Simulation summary

Li4MgZr3N6 in R-3m, rhombohedral was studied in DFT-HSE06, where its calculated E_g equals 2.47 eV.